We ran Boltzmann equation in r²SCAN+rVV10 on Ba3(BO3)As in P63/mmc and found that its r2SCAN BTE coherent share of κ_lat at 300 K is 6.83 %, its lattice thermal conductivity anisotropy ratio κ_max/κ_min at 300 K (BTE, r2SCAN) is 1.37, its lowest directional κL at 300 K (r2SCAN, phonon BTE) is 1.53 W m-1 K-1, its average phonon linewidth-to-frequency ratio at 300 K from the Boltzmann transport equation with r2SCAN is 3.15 % and its average lattice thermal conductivity at 300 K from the Boltzmann transport equation with r2SCAN is 1.91 W m-1 K-1.
We ran Boltzmann equation in PET-MAD, on a structure that the potential relaxed and DFT didn't on chalcopyrite cadmium silicon arsenide (temperature: 300) and found that its off-diagonal fraction κOD/κL at 300 K (phonon Boltzmann transport, MLFF) is 1.37 %, its four-phonon scattering rate normalized to the total rate for heat-carrying phonons at 300 K (BTE with MLP force constants) is 12.4 %, its Λ50 at 300 K (phonon BTE, MLIP) is 235.2 nm, its aa component of the lattice thermal conductivity tensor at 300 K (phonon Boltzmann equation, ML interatomic potential) is 8.83 W m-1 K-1, its b-axis lattice thermal conductivity at 300 K (machine-learned interatomic potential, phonon BTE) is 8.83 W m-1 K-1 and its MLIP-based BTE lattice thermal conductivity along c at 300 K is 8.24 W m-1 K-1.
When tetragonal Al2SiTe in I-42d, No. 122 is calculated with AMSET without the carriers' screening of phonons (r²SCAN's bands fitted to HSE06's, with spin-orbit coupling), the hole mobility at 600 K (AMSET) is 61 cm2/V·s, the AMSET power factor S²σ at optimal hole doping at 600 K is 32.1 μW/(cm K²), the AMSET thermopower at 600 K for 10¹⁹ cm⁻³ hole doping is 387 uV/K, the p-type zT_max at 600 K for an assumed κ_lat is 0.87, the AMSET hole mobility along the second-best axis at 600 K is 66 cm2/V·s and the 1/τ_POP (holes, pure crystal, 600 K) is 45.3 per ps.
When orthorhombic KNOF2 in Pnma, No. 62 is calculated with DD-r²SCANH, the DD-r²SCANH direct–fundamental gap difference Eg,dir − Eg is 0.03 eV.
We ran r2SCAN on tetragonal Co2Si3 in P-4c2, No. 116 and found that its avg. imaginary dielectric constant from band-to-band transitions (800–2500 nm) is 21.8, its volume-normalized absorption cross-section of a small spherical particle in water, averaged over λ = 700–1350 nm is 6.5 μm² per μm³ and its volume-normalized absorption cross-section of a small spherical particle in water, averaged over λ = 400–700 nm is 12.3 μm² per μm³.
When Zr3PtC in Cmcm is calculated with r2SCAN (remark: without scattering by electrons; metallic, and in good metals electrons carry most of the heat; the lattice part leaves out scattering by electrons, so may be too high), the aa component of the lattice thermal conductivity tensor at 300 K (BTE with r2SCAN force constants) is 6.92 W m-1 K-1, the phonon thermal conductivity along b at 300 K from r²SCAN Boltzmann transport calculations is 4.25 W m-1 K-1, the κL along c at 300 K (r2SCAN-BTE) is 5.64 W m-1 K-1, the mean κ_lat at 300 K with no phonon–isotope scattering (r2SCAN phonon BTE) is 5.81 W m-1 K-1 and the largest eigenvalue of κ_lat (r2SCAN, phonon BTE, T = 300 K) is 6.92 W m-1 K-1.
We ran r2SCAN on trigonal Nb4W3Mo2 in P-3m1, No. 164 and found that its middle principal plasma frequency normalised by the highest is 1, its solar absorptivity of a planar surface is 34 %, its luminous transmittance in daylight (200 nm film) is 0.00 %, its negative of the ratio of the real to the imaginary part of the permittivity at 555 nm is 0.05, its R(555 nm) is 58 % and its reflectivity difference ΔR between polarisations at λ = 555 nm is 0 points.
We ran r2SCAN on orthorhombic RbCu5S3 in Pmma, No. 51 and found that its calculated density is 5.11 g/cm³, its decomposition energy ΔEd (compound minus competing phases) is 18 meV atom⁻¹ and its energy of cohesion is 3.69 eV per atom.
When rhombohedral Mg4ZnSe5 in R3m, No. 160 is calculated with r²SCAN+rVV10, the largest eigenvalue of κ_lat (r2SCAN, phonon BTE, T = 300 K) is 15.06 W m-1 K-1.
We ran r²SCAN, from the Fermi surface on Zr4GaC3 in P63/mmc and found that its mean intraband plasma frequency is 3.12 eV.
We ran r2SCAN on tetragonal Y2CoIn8 in P4/mmm, No. 123 and found that its RMS Fermi velocity vF,rms is 6.00 10⁵ m/s, its ωp (E ∥ a) is 4.46 eV, its plasma frequency for light polarized along b is 4.46 eV and its unscreened plasma frequency along c is 2.82 eV.
We ran r2SCAN on cubic BaCu3Se3(211) surface in Pm-3n, No. 223 and found that its WF is 4.59 eV.
When tetragonal Y2MgGe2 in P4/mbm, No. 127 is calculated with r²SCAN, harmonic, the lowest zone-centre optical mode frequency calculated with r2SCAN (negative if imaginary) is 102 1/cm, the r2SCAN frequency of the highest-lying Γ phonon before the LO-TO correction is 247 1/cm, the lowest phonon frequency at cell-doubling wave vectors from r2SCAN (negative values denote imaginary modes) is 78 1/cm, the r²SCAN minimum phonon frequency (negative if imaginary, otherwise set to 0) is 0 1/cm, the maximum phonon frequency (r2SCAN) is 255 1/cm and the average phonon frequency ⟨ω⟩ calculated with r2SCAN is 162 1/cm.
We ran Boltzmann equation in the hybrid HSE06 on TlCa2IrO6 in C2/m and found that its off-diagonal share of the lattice thermal conductivity at 300 K in an HSE06 BTE calculation is 10.04 % and its mode-averaged relative phonon linewidth ⟨Γ/ω⟩ (HSE06 + BTE, 300 K) is 4.01 %.
When tetragonal CuHg2AlS4 in I-4, No. 82 is calculated with r²SCAN+rVV10, the calculated density is 5.98 g/cm³, the decomposition energy ΔEd (compound minus competing phases) is 18 meV atom⁻¹ and the energy of cohesion is 3.30 eV per atom.
When trigonal Mg2CdO3 in P-3m1, No. 164 is calculated with r2SCAN, the largest eigenvalue of κ_lat (r2SCAN, phonon BTE, T = 300 K) is 11.67 W m-1 K-1.